Computed values

* [TiO(H$_{2}$O)$_{5}$]²⁺(aq) + C$_{2}$H$_{2}$O$_{4}$(aq) ⇌ [TiO(C$_{2}$H$_{2}$O$_{4}$)(H$_{2}$O)$_{4}$]²⁺(aq) + H$_{2}$O, ligand, in any protonation state: oxalate: ωB97M-V/SMD//B3LYP-D4 with 12 explicit outer waters (remark: not checked against measurements, and ωB97M-V/SMD's mean absolute error on binding constants is 1.8 log units; a structure keeps a stray imaginary mode) decadic logarithm of K$_{eq}$ at 25 °C 2.1, standard Gibbs free energy change for the reaction at 25 °C -11.9 kJ/mol
* (111) facet of CoSi$_{2}$, Si-terminated, with adsorbed Si atoms, slab area 1.12 × 10⁻¹⁴ cm² per cell: r²SCAN+rVV10//rev-vdW-DF2 (remark: not checked against measurements; lies above a mixture of thinner and denser layers in rev-vdW-DF2) mean reaction energy per adsorbate for forming the adlayer from SiH$_{4}$(g) and H$_{2}$(g), at 2.7 nm⁻² -0.26 eV, mean reaction energy per adsorbate for forming the adlayer from SiH$_{4}$(g) and H$_{2}$(g), at 5.4 nm⁻² -0.08 eV, mean reaction energy per adsorbate for forming the adlayer from SiH$_{4}$(g) and H$_{2}$(g), at 8.1 nm⁻² -0.16 eV, mean reaction energy per adsorbate for forming the adlayer from SiH$_{4}$(g) and H$_{2}$(g), at 10.8 nm⁻² -0.17 eV, mean reaction energy per adsorbate for forming the adlayer from SiH$_{4}$(g) and H$_{2}$(g), at 13.5 nm⁻² -0.24 eV
* FeSi-type RuSi, $\mathrm{Br_{Si}}$ center, atoms exchanged with reservoirs of the pure elements: rev-vdW-DF2 with HSE06 band edges (remark: an unsure finite-size correction; not checked against measurements) defect formation energy at mid-gap 4.89 eV, most stable charge state with the Fermi level at midgap 1 e
* HfO$_{2}$ on (001) Si with a nitrided SiO$_{2}$ IL, Si atom (bonded to 4 Si at 2.35 to 2.36 Å; 7.1 Å into the Si from the Si/SiO2 interface at the channel's lower face) in a stack: HSE06 ΔSCF (remark: atoms' shifts narrowly missed their lab check; one small model of the interface; the frozen core made Si's shifts 12% too large in test molecules) Si 2p binding energy shift relative to the average inside the Si layer 0.00 eV